DFT results

Crystal; System; Functional; Remark; Result
gaseous CoCp(CO)(N2); name: carbonyl(cyclopentadienyl)(dinitrogen)cobalt; ωB97M-V//ωB97X-D3(BJ); "not checked against measurements; the double hybrid and the other functionals disagree; spin-contaminated; the ion is at best metastable"; vertical photodetachment energy of the anion 1.00 eV
gaseous Mo(allyl)(CO)2; name: (allyl)dicarbonylmolybdenum; r2SCAN-D4//ωB97X-D3(BJ); not checked against measurements; vertical photodetachment energy of the anion 2.12 eV
gaseous ZrH2Cl; name: chlorodihydridozirconium; CCSD(T)//ωB97X-D3(BJ); "not checked against measurements; a ground state's spin is unsure"; vertical photodetachment energy of the anion 1.19 eV
gaseous ZrCl(OH); name: chloro(hydroxo)zirconium; CCSD(T)//ωB97X-D3(BJ); not checked against measurements; vertical photodetachment energy of the anion 1.18 eV
gaseous TiCl2(OH)2; name: dichlorodihydroxotitanium; CCSD(T)//ωB97X-D3(BJ); "not checked against measurements; a large triples correction"; vertical photodetachment energy of the anion 2.41 eV
gaseous NClBr2; name: dibromochloroamine; ωB97M-V//ωB97X-D3(BJ); "not checked against measurements; spin-contaminated"; vertical photodetachment energy of the anion 3.32 eV
gaseous Zr(NH2)2; name: diamidozirconium; PBE0-D3(BJ)//ωB97X-D3(BJ); not checked against measurements; vertical photodetachment energy of the anion 0.45 eV
gaseous Si(iPr)F3; name: trifluoro(isopropyl)silane; ωB97M-V//ωB97X-D3(BJ); "not checked against measurements; the ion is at best metastable"; vertical photodetachment energy of the anion 1.54 eV
gaseous FeH(CO)2; name: dicarbonylhydridoiron; ωB97M-V//ωB97X-D3(BJ); "not checked against measurements; spin-contaminated"; vertical photodetachment energy of the anion 1.96 eV
gaseous Hf(MeCp)2; name: bis(methylcyclopentadienyl)hafnium; B2GP-PLYP-D3(BJ)//ωB97X-D3(BJ); "not checked against measurements; more diffuse functions might bind the anion more"; vertical photodetachment energy of the anion 0.17 eV
gaseous Ti(NEt2); name: (diethylamido)titanium; CCSD(T)//ωB97X-D3(BJ); not checked against measurements; vertical photodetachment energy of the anion 0.91 eV
gaseous Rh(acac)(CO); name: (acetylacetonato)(carbonyl)rhodium; ωB97M-V//ωB97X-D3(BJ); "not checked against measurements; spin-contaminated"; vertical photodetachment energy of the anion 2.06 eV
gaseous RuMeCl; name: chloro(methyl)ruthenium; PBE0-D3(BJ)//ωB97X-D3(BJ); not checked against measurements; vertical photodetachment energy of the anion 1.98 eV
gaseous SnMe3I; name: iodotrimethyltin; PBE0-D3(BJ)//ωB97X-D3(BJ); "not checked against measurements; probably a little low, as the bonds to iodine come out too short"; vertical photodetachment energy of the anion 1.86 eV
gaseous HfCpCl; name: chloro(cyclopentadienyl)hafnium; PBE0-D3(BJ)//ωB97X-D3(BJ); not checked against measurements; vertical photodetachment energy of the anion 0.65 eV
gaseous HfH(NMe2); name: (dimethylamido)hydridohafnium; PBE0-D3(BJ)//ωB97X-D3(BJ); not checked against measurements; vertical photodetachment energy of the anion 0.32 eV
gaseous CoOBr2; name: dibromooxocobalt; B2GP-PLYP-D3(BJ)//ωB97X-D3(BJ); "not checked against measurements; the double hybrid and the other functionals disagree; not a one-electron transition, so may not be a spectrum's first strong band"; vertical photodetachment energy of the anion 6.12 eV
gaseous Si2H5Cl; name: chlorodisilane; CCSD(T)//ωB97X-D3(BJ); not checked against measurements; vertical photodetachment energy of the anion 1.66 eV
gaseous Zr(OMe)2; name: dimethoxozirconium; r2SCAN-D4//ωB97X-D3(BJ); not checked against measurements; vertical photodetachment energy of the anion 0.51 eV
gaseous SiH2=NH; name: silanimine; B2GP-PLYP-D3(BJ)//ωB97X-D3(BJ); not checked against measurements; vertical photodetachment energy of the anion 1.05 eV
gaseous Co(CO)2(NO)(N2); name: dicarbonyl(dinitrogen)(nitrosyl)cobalt; r2SCAN-D4//ωB97X-D3(BJ); "not checked against measurements; an electronic state is unsure"; anion VDE (anion is a weakly bound complex of fragments) 2.29 eV
gaseous RhClBr2; name: dibromochlororhodium; B2GP-PLYP-D3(BJ)//ωB97X-D3(BJ); "not checked against measurements; a ground state's spin is unsure; not a one-electron transition, so may not be a spectrum's first strong band"; vertical photodetachment energy of the anion 4.50 eV
gaseous MoCl2(CO); name: carbonyldichloromolybdenum; B2GP-PLYP-D3(BJ)//ωB97X-D3(BJ); not checked against measurements; vertical photodetachment energy of the anion 2.76 eV
gaseous Os(OH)2; name: dihydroxoosmium; B2GP-PLYP-D3(BJ)//ωB97X-D3(BJ); not checked against measurements; vertical photodetachment energy of the anion 2.21 eV
gaseous Htriaz; name: 1,3-diisopropyltriazene; PBE0-D3(BJ)//ωB97X-D3(BJ); "not checked against measurements; more diffuse functions might bind the anion more; the ion is at best metastable"; vertical photodetachment energy of the anion 0.14 eV
gaseous Ti(OEt); name: ethoxotitanium; r2SCAN-D4//ωB97X-D3(BJ); not checked against measurements; vertical photodetachment energy of the anion 0.62 eV
gaseous ZnEt2(thf); name: diethyl(tetrahydrofuran)zinc; PBE0-D3(BJ)//ωB97X-D3(BJ); "not checked against measurements; the ion is at best metastable"; anion VDE (anion is a weakly bound complex of fragments) 0.35 eV
gaseous InMe2I; name: iododimethylindium; ωB97M-V//ωB97X-D3(BJ); "not checked against measurements; probably a little low, as the bonds to iodine come out too short"; vertical photodetachment energy of the anion 1.83 eV
gaseous ZrF(NH2); name: amidofluorozirconium; B2GP-PLYP-D3(BJ)//ωB97X-D3(BJ); not checked against measurements; vertical photodetachment energy of the anion 0.79 eV
gaseous S(OMe)2; name: dimethoxosulfur; CCSD(T)//ωB97X-D3(BJ); "not checked against measurements; spin-contaminated"; vertical photodetachment energy of the anion 2.39 eV
gaseous BMe(PH3); name: methyl(phosphine)boron; PBE0-D3(BJ)//ωB97X-D3(BJ); not checked against measurements; vertical photodetachment energy of the anion 0.35 eV
gaseous GaMe3(SMe2); name: (dimethyl sulfide)trimethylgallium; r2SCAN-D4//ωB97X-D3(BJ); "not checked against measurements; not a one-electron transition, so may not be a spectrum's first strong band"; anion VDE (anion is a weakly bound complex of fragments) 3.00 eV